Computed values

Within hybrid DFT (HSE06), the point defect v_O in ScAu3O6 (space group P-1) (on the 2i (0.32, 0.65, 0.67) site) is found to have an acceptor ionization energy (-/0) of 1.99 eV and a (-/0) defect level below the bottom of the conduction band of 0.54 eV.
Within hybrid DFT (HSE06), the point defect H_i in ordered PbZr0.25Ti0.75O3 (space group I4mm) is found to have a (0/+) defect level above the top of the valence band of 2.96 eV, a donor ionization energy (0/+) of 0.37 eV, an acceptor ionization energy (-/0) of 3.11 eV and a (-/0) defect level below the bottom of the conduction band of 0.22 eV.
Within r2SCAN+rVV10 with HSE06 band edges, the point defect Te_i in sphalerite zinc telluride is found to have a (0/+) defect level above the top of the valence band of 0.39 eV and a donor ionization energy (0/+) of 1.93 eV.
Within r2SCAN with HSE06 band edges, the point defect N_O in Zn4O9As2 (space group P21/c) (site multiplicity 4, Wyckoff letter e, coordinates 0.28 0.18 0.15) is found to have a (0/+) defect level above the top of the valence band of 0.99 eV, a donor ionization energy (0/+) of 2.81 eV, an acceptor ionization energy (-/0) of 1.47 eV and a (-/0) defect level below the bottom of the conduction band of 2.33 eV.